formula & space group & system & functional & result \\
\hline
ordered In0.75Al0.25N & Cm & +1.5% equibiaxial strain in (001), other strain components zero & TPSS & strain energy 5.581 meV/atom; mean biaxial stress (tension positive) 4.534 GPa \\
BiSb3SeTe5 & Imm2 & +1.5% equibiaxial strain in (001), other strain components zero & PET-OMAD-S (machine-learned potential) & strain energy 4.402 meV/atom; mean biaxial stress (tension positive) 1.515 GPa \\
WO3 (tungstic oxide) & Cmcm & uniaxially strained by -3% along [100] & DFT (r2SCAN) & strain energy 7.117 meV/atom; uniaxial tensile stress (negative in compression) -5.318 GPa \\
ZrS2 (zirconium(IV) sulfide) & - & nanosheet, uniaxially strained by +0.75% along a shortest lattice vector & DFT (LDA) & strain energy 0.360 meV/atom; uniaxial stress (tension positive) 0.580 N/m \\